crystal; symmetry; case; functional; remark; result
the gas-phase abstraction IrF6 + CH3 → IrF5 + CH3F; -; -; ωB97X-D3(BJ); -; "Ir–F interatomic distance for the bond that reacts in the first reactant 1.83 angstrom; MBO(Ir–F) for the reacting bond in the first reactant 0.96; Hirshfeld charge of Ir in the first reactant 0.87 e"
the aqueous equilibrium [Zn(H2O)6]²⁺ + C2H3O2⁻ ⇌ [Zn(C2H3O2)(H2O)5]⁺ + H2O; -; ligand, in any protonation state: acetate; r²SCAN-D4/SMD//B3LYP-D4 with no outer waters; "the same calculation in ωB97M-V/SMD missed its lab check; the method's mean absolute error on like measurements is 8.8 log units"; binding constant expressed as log10 K at 25 °C 7.9
a regular O atom near the interface of HfO2/SiO2 on Si(001); -; 1.3 Å into the amorphous SiO2 from interface 4, the lower (001) face of Si against SiO2, total charge +1, reaction: H in a bond of the channel → H on the interface's O; r²SCAN + harmonic transition-state theory; "one path at one site in one model; only H's modes are counted; no tunnelling; not checked against measurements"; "hydrogen-to-deuterium isotope effect on the forward reaction rate at 125 °C 1.8; hydrogen-to-deuterium isotope effect on the forward reaction rate at 400 °C 1.6; reverse-rate isotope ratio, H over D, at T = 125 °C 4.4; reverse-rate isotope ratio, H over D, at T = 400 °C 2.5"
gaseous SiMe3(O2CH); -; name: (formato)trimethylsilane; binary-encounter-Bethe (BEB) theory on Hartree-Fock orbitals with an ωB97M-V threshold; not checked against measurements; "total electron ionization cross section at 100 eV 15.4 Å²; total electron ionization cross section at 200 eV 12.5 Å²; total electron ionization cross section at 500 eV 7.47 Å²; total electron ionization cross section at 1000 eV 4.56 Å²"
amorphous InGaZnO4 bearing 6.9 OH groups per square nanometer; -; "surface O atom (bonded to H and In, and to Al of the adsorbate; 0.4 Å above the adsorbate-free surface's top heavy atom) beside the adsorbed product of the step O-H* + AlMe3 → O-AlMe2* + CH4, 0.86 nm⁻² coverage"; r²SCAN ΔSCF on r²SCAN+rVV10 geometries; "its lab check passed, but had no case like this; one small patch, and a learned potential made the glass; the surface is metastable, as it has a lower form; the product may have lower forms"; "oxygen 1s ionisation energy referred to the adsorbate-free surface's vacuum level after calibration against a single measured line 536.85 eV; EB(O 1s) − EB(substrate O 1s) 2.30 eV; initial-state contribution to the substrate-referenced oxygen 1s binding-energy shift 0.58 eV; final-state contribution to the O 1s core-level shift relative to the substrate peak 1.72 eV"
Hacac adsorbed on Al/Ir-terminated IrAl(110); -; Hacac: acetylacetone (enol); detailed balance with unit sticking on r²SCAN+rVV10//rev-vdW-DF2; the same calculation in rev-vdW-DF2 missed its lab check on binding energies; "log10(k_des/s⁻¹) at 200 °C 1.6; log10(k_des/s⁻¹) at 300 °C 4.7; log10(k_des/s⁻¹) at 400 °C 6.9"
formation of IrH2Cl3 from IrCl3 and H2 by gas-phase oxidative addition; -; -; r²SCAN-D4 on a saddle from the learned potential OrbMol-v2; "not checked against measurements; DFT didn't confirm this saddle; strong spin-orbit coupling is left out"; Eel(TS) − Eel(separated reactants) for singlet step 1 of 2 31.0 kJ mol⁻¹
hydroxylated (-111) face of monoclinic-phase HfO2 bearing 2.3 terminal and 2.3 bridging OH groups per square nanometer; -; "Hf atom (in C5H6HfO; bonded to O and 5 C, and to 3 O of the surface) of the adsorbed product of the step (O)2Hf(C5H5)(NMe2)* + H2O → (O)2Hf(C5H5)(OH)* + HNMe2 (earlier: HfCp(NMe2)3 binds at O-H and loses NMe2 as HNMe2, then the grafted group loses NMe2 as HNMe2 to another O-H), 0.76 nm⁻² coverage"; r²SCAN ΔSCF on r²SCAN+rVV10 geometries; "its lab check passed, but had no case like this; its calibration, in a metal, may not carry over; the product may have lower forms; less sure for a transition metal in a compound"; hafnium 4f7/2 ionisation energy referred to the adsorbate-free surface's vacuum level after calibration against a single measured line 21.16 eV
clean Si(100) surface with the p(2×2) buckled-dimer reconstruction; -; one impact of a neutral 50 eV Ar atom, incident perpendicular to a 0 K slab, targeted 0.1 Å from the uppermost Si atom, undeflected path passing 0.10 Å from a top Si atom and 1.82 Å from one 1.4 Å below the top, depths positive below and negative above the uppermost host atom; r²SCAN molecular dynamics; one trajectory, not a mean; "projectile kinetic energy at 33.1 fs 1.27 eV; projectile kinetic energy at 65.4 fs 0.54 eV; projectile kinetic energy at 148.3 fs 0.35 eV; projectile kinetic energy at 226.3 fs 0.78 eV; projectile kinetic energy at 283.3 fs 1.15 eV; projectile kinetic energy at 337.3 fs 1.18 eV"
the reaction Al(iPr-amd)(CH3)2* → Al(iPr-amd)(CH3)* + CH3* on Al/Ni-terminated NiAl(110); -; iPr-amd: N,N'-diisopropylacetamidinate; rev-vdW-DF2; this method puts whole depositions too far uphill; energy of reaction with all species adsorbed separately -0.41 eV
non-crystalline In-Zn oxide of metal composition In:Zn = 1:1; -; O atom (bonded to 2 In and 2 Zn at 2.02 to 2.34 Å), non-defective cell, melt-quench realization 3; LAK on r²SCAN geometries; "such values missed their lab check; a learned potential made the glass"; C_Q (e²qQ/h) of ¹⁷O -2.53 MHz
lone Hf atom on a substrate-free pristine 1T-SnS2 single layer; -; TS for passing through the sheet; r²SCAN+rVV10; -; "out-of-plane distance from the center plane of the sheet 0.61 angstrom; QB(Hf) 1.98 e; Hirshfeld-partitioned spin magnetization on Hf 0.00 μB; N↑ − N↓ 0 μB; minimum Hf–S distance 2.40 angstrom; minimum Hf–Sn distance 2.76 angstrom"
vanadium–rhenium neutral-atom pair in isolation; -; lowest state found, head-on (180° c.m. scattering), c.m. energies; scalar-relativistic MP2; "not checked against measurements; lacks spin-orbit coupling, which matters here; far from CCSD(T), as second order isn't enough"; "distance of closest approach r0 at E = 1 eV 1.408 angstrom; distance of closest approach r0 at E = 3 eV 1.387 angstrom; distance of closest approach r0 at E = 10 eV 1.327 angstrom; distance of closest approach r0 at E = 30 eV 1.215 angstrom"
β-Ga2O3; C2/m; C on O's site next to N on O's site, charge +3, at a 3-fold site of O, C1 symmetry; PBEsol at r²SCAN's lattice; the structure may be metastable in r2SCAN; carbon–nitrogen bond distance in the defect center 1.296 angstrom
non-crystalline Ga-Zn oxide of metal composition Ga:Zn = 2:1; -; O atom (bonded to 2 Ga and 1 Zn at 1.83 to 1.99 Å) (the higher in coupling of 2 such), non-defective cell, melt-quench realization 1; r²SCAN with semicore states; "such values missed their lab check; a learned potential made the glass; the sign means little, as η is near 1"; C_Q (e²qQ/h) of ¹⁷O 4.53 MHz
Y:ZrO2 (polar Pca2_1, 12.5% cation substitution, dopants clustered on adjacent sites, compensating vacancies on 3.12% of O sites); -; Zr28Y4O62 periodic cell, no epitaxial constraint, relaxed lattice; r2SCAN; the polar phase is strongly distorted; "lattice constant a 5.276 angstrom; unit-cell edge b 5.118 angstrom; c-axis lattice constant 5.151 angstrom"